Simulation summary

At the TASK level, an O vacancy near the interface of monoclinic HfO2(001) on amorphous SiO2 (0.8 Å into the monoclinic HfO2 from interface 2, at a site bonded to 2 Hf) (remark: one site in one model; one charge is only metastable; the same calculation in HSE06 missed its lab check) shows a (-1/-2) charge transition level above the VBM of monoclinic HfO2 of 5.53 eV.